Simulation summary

| Formula | Symmetry | Case | Theory | Remark | Result |
|---|---|---|---|---|---|
| Ta$_{3}$Hf$_{2}$ | C2/m | - | LDA | - | near-Fermi-level density of states (DOS, window half-width ≈ 0.2 eV) 1.321 states/eV per atom |
| Ru2PtNi | Cm | (010) surface, 4.0 Å film | PBE | - | near-Fermi-level density of states (DOS, window half-width ≈ 0.2 eV) 1.694 states/eV per atom |
| HfTiS2Se2 | Pm | sheet, 3 layers | LDA | doubtful | near-Fermi-level density of states (DOS, window half-width ≈ 0.2 eV) 0.140 states/eV per atom |
| orthorhombic iron tetraboride (001) | - | 7.5 Å thick layer | r2SCAN | doubtful | near-Fermi-level density of states (DOS, window half-width ≈ 0.2 eV) 0.423 states/eV per atom |
| BiLa$_{2}$ (100) | I4/mmm | 9.3 Å thick layer | PBEsol | - | near-Fermi-level density of states (DOS, window half-width ≈ 0.2 eV) 1.391 states/eV per atom |
| MoNi | P4/mmm | (110) surface, 7.4 Å film | PBEsol | - | near-Fermi-level density of states (DOS, window half-width ≈ 0.2 eV) 1.062 states/eV per atom |
| Ta$_{2}$AsP (010) | Imm2 | 8.5 Å thick layer | PBEsol | - | near-Fermi-level density of states (DOS, window half-width ≈ 0.2 eV) 0.654 states/eV per atom |
| InMn$_{2}$B$_{2}$ (100) | Cmmm | 7.2 Å thick layer | PBEsol | doubtful | near-Fermi-level density of states (DOS, window half-width ≈ 0.2 eV) 1.268 states/eV per atom |
| rock-salt TiN | Fm-3m | - | WC | - | near-Fermi-level density of states (DOS, window half-width ≈ 0.2 eV) 0.416 states/eV per atom; Fermi-surface average of v$_{F}$ 7.157 10⁵ m/s |
| SnCu$_{3}$ | - | (0001)-oriented slab, slab thickness of about 8 Å | PBE | - | near-Fermi-level density of states (DOS, window half-width ≈ 0.2 eV) 0.317 states/eV per atom |
| Heusler AlRu$_{2}$Nb (110) | - | 6.4 Å thick layer | LDA | - | near-Fermi-level density of states (DOS, window half-width ≈ 0.2 eV) 0.775 states/eV per atom |
| RhRu (100) | C2 | 9.1 Å thick layer | LDA | - | near-Fermi-level density of states (DOS, window half-width ≈ 0.2 eV) 1.248 states/eV per atom |